DFT results

PBE gives GaAlSb2 (P-4m2) (-3% biaxial strain in the (001) plane) an energy relative to the unstrained cell of 14.47 meV/atom and a mean in-plane stress, positive in tension of -2.622 GPa.
LDA gives MgZnTe2 (P3m1, No. 156) (under biaxial strain of -1% in the (0001) plane) an energy relative to the unstrained cell of 1.689 meV/atom and a mean in-plane stress, positive in tension of -0.924 GPa.